First-principles data

(Y,Nb)-codoped HfO2 in the non-polar Pbcn phase, with Y on 3.12% and Nb on 3.12% of cation sites, fully relaxed, single Hf30YNbO64 SQS by r²SCAN+rVV10 → mean Bader charge of Y 2.27 e, mean Bader charge of Hf 2.74 e, mean Bader charge of Nb 2.91 e, mean Bader charge of O -1.36 e
polar orthorhombic (Pca21) ZrO2 with Y on 6.25% of the cation sites and Ta on 6.25% of the cation sites, (001) film at +2% biaxial strain, one quasi-random Zr28Y2Ta2O64 cell by r²SCAN+rVV10 → mean Bader charge of Y 2.26 e, mean Bader charge of Zr 2.69 e, mean Bader charge of Ta 3.03 e, mean Bader charge of O -1.34 e
P42/nmc tetragonal Hf0.5Zr0.5O2, Y on 12.5% of cation sites, compensating O vacancies on 3.12% of O sites, in-plane lattice fixed to the polar phase's (111) plane at 0% biaxial strain, most stable orientation of this phase, one Hf14Zr14Y4O62 special quasirandom structure by r²SCAN+rVV10 (remark: the tetragonal cell is distorted, and is tetragonal only on average) → mean Bader charge of Y 2.26 e, mean Bader charge of Hf 2.72 e, mean Bader charge of Zr 2.69 e, mean Bader charge of O -1.37 e
orthorhombic antipolar HfO2 (space group No. 61, Pbca) containing yttrium on 12.5% of its cation sites and charge-balancing oxygen vacancies on 3.12% of its O sites, fully relaxed, single Hf28Y4O62 SQS by r²SCAN+rVV10 → mean Bader charge of Y 2.25 e, mean Bader charge of Hf 2.72 e, mean Bader charge of O -1.37 e
tetragonal (P42/nmc) Hf0.5Zr0.5O2 with Y on 6.25% of the cation sites and compensating vacancies on 1.56% of the O sites, clamped to the polar phase's (001) plane at -2% biaxial strain, in its own lowest orientation, one quasi-random Hf15Zr15Y2O63 cell by r²SCAN+rVV10 → mean Bader charge of Y 2.26 e, mean Bader charge of Hf 2.73 e, mean Bader charge of Zr 2.70 e, mean Bader charge of O -1.36 e
oxygen-deficient antipolar Pbca Hf0.5Zr0.5O2 with cation fractions of 3.12% Y and 3.12% Gd compensated by vacancies at 1.56% of the oxygen positions, fully relaxed, single Hf15Zr15YGdO63 SQS by r²SCAN+rVV10 → mean Bader charge of Y 2.25 e, mean Bader charge of Hf 2.73 e, mean Bader charge of Zr 2.69 e, mean Bader charge of Gd 2.18 e, mean Bader charge of O -1.36 e
monoclinic (P21/c) Hf0.5Zr0.5O2 with Y on 6.25% of the cation sites and Ta on 6.25% of the cation sites, clamped to the polar phase's (001) plane at +2% biaxial strain, in its own lowest orientation, one quasi-random Hf14Zr14Y2Ta2O64 cell by r²SCAN+rVV10 → mean Bader charge of Y 2.24 e, mean Bader charge of Hf 2.72 e, mean Bader charge of Zr 2.68 e, mean Bader charge of Ta 3.04 e, mean Bader charge of O -1.35 e
antipolar orthorhombic (Pbca) ZrO2 with Y on 6.25% of the cation sites and compensating vacancies on 1.56% of the O sites, with the dopants filling adjacent cation planes in turn, normal to the polar phase's b axis, stress-free, Zr30Y2O63 cell by r²SCAN+rVV10 → mean Bader charge of Y 2.24 e, mean Bader charge of Zr 2.69 e, mean Bader charge of O -1.35 e
Y-substituted polar orthorhombic HfO2 with Y on 6.25% of cation sites and 1.56% of the O sites vacant to compensate it, (111)-oriented film at -3% biaxial strain, single Hf30Y2O63 special quasirandom structure by r²SCAN+rVV10 → mean Bader charge of Y 2.23 e, mean Bader charge of Hf 2.72 e, mean Bader charge of O -1.36 e
polar Pca2₁ phase of HfO2 with 12.5 cat.% Y and F on 6.25% of anion sites, fully relaxed, single Hf28Y4O60F4 SQS by r²SCAN+rVV10 → mean Bader charge of Y 2.26 e, mean Bader charge of Hf 2.73 e, mean Bader charge of O -1.37 e, mean Bader charge of F -0.82 e
yttrium-doped tetragonal ZrO2 (P42/nmc), 6.25% of cation sites, with O vacancies on 1.56% (compensating) plus 1.56% (uncompensated) of O sites, fully relaxed, single Zr30Y2O62 SQS by r²SCAN+rVV10 → mean Bader charge of Y 2.26 e, mean Bader charge of Zr 2.65 e, mean Bader charge of O -1.36 e
tetragonal ZrO2 (P42/nmc) whose cation sites are 3.12% Y and 3.12% Ga and whose O sites are 1.56% vacant for charge compensation, fully relaxed, single Zr30YGaO63 SQS by r²SCAN+rVV10 → mean Bader charge of Y 2.26 e, mean Bader charge of Zr 2.69 e, mean Bader charge of Ga 2.00 e, mean Bader charge of O -1.35 e